According to rev-vdW-DF2, the hexagonal MoSi2(10-11) surface (Si-terminated) containing one Mg-on-Mo point defect at a depth of 2.4 Å (remark: metastable, as a structure with a displaced host atom lies lower) has a height of the magnesium atom over the uppermost atoms of the pristine surface of -2.27 Å, a displacement Δr of Mg from its nominal lattice site of 0.12 Å, a shortest Mg–Si distance of 2.62 Å, a shortest Mg–Mo distance of 3.10 Å, a net Bader charge of Mg of 1.53 e and a Δr_max (host atoms) of 0.35 Å.